{"compound": "isolated slab with 5 metal-atom layers built from bulk ferroelectric Pca21 ZrO2 in the (111) orientation", "system": "polar axis [001], H2O-covered surfaces (3 H2O/46 Å² each)", "method": "r2SCAN+rVV10", "remark": "not checked against measurements; includes the effect of the field from its faces' net charge", "excess energy per surface area (mean of both faces, relative to the crystal and free H2O at 0 K) [J/m²]": 0.123, "energy relative to the bulk monoclinic (P21/c) phase and free H2O at 0 K [meV per cation]": 69.9}
{"compound": "isolated slab with 5 metal-atom layers built from bulk ferroelectric Pca21 HfO2 in the (111) orientation", "system": "polar axis [001], H2O-covered surfaces (5 H2O/45 Å² each)", "method": "one-shot HSE06 on r2SCAN+rVV10 orbitals and geometries", "remark": "not checked against measurements; includes the effect of the field from its faces' net charge", "excess energy per surface area (mean of both faces, relative to the crystal and free H2O at 0 K) [J/m²]": -0.245, "energy relative to the bulk monoclinic (P21/c) phase and free H2O at 0 K [meV per cation]": 3.2}
{"compound": "a free-standing (001) film of 6 cation layers cut from polar orthorhombic (Pca21) Hf0.5Zr0.5O2", "system": "polar axis c, Hf and Zr in alternate planes, with 1 × (O replaced by 2 F) on each face per 26 Å² cell, faces named by its polarization as cut", "method": "one-shot HSE06 on r2SCAN+rVV10 orbitals and geometries", "remark": "not checked against measurements; the film left that phase as it relaxed, and what it became depends on the search", "excess energy per surface area (mean of both faces, relative to the crystal and free HF and H2O at 0 K) [J/m²]": -0.086, "energy relative to the bulk monoclinic (P21/c) phase and free HF and H2O at 0 K [meV per cation]": 43.0}